compound  space group  method  result
tetragonal Ag2BeGeSe4  I-4  r²SCAN+rVV10  elongation of the Wulff shape 1.06; flatness of the Wulff construction 1; area-averaged γ of the equilibrium crystal shape (ECS) 0.53 J/m²; energy of formation of a 5 nm nanocrystal -0.300 eV/atom; degree of sphericity of the equilibrium crystal habit 0.93; {001} Wulff area fraction 0.0 %
orthorhombic Mg3N2  Pmma  r²SCAN+rVV10  elongation of the Wulff shape 1.01; flatness of the Wulff construction 1.108; surface area fraction of the dominant form on the equilibrium crystal shape 52 %; area-averaged γ of the equilibrium crystal shape (ECS) 1.25 J/m²; energy of formation of a 5 nm nanocrystal -0.732 eV/atom; degree of sphericity of the equilibrium crystal habit 0.87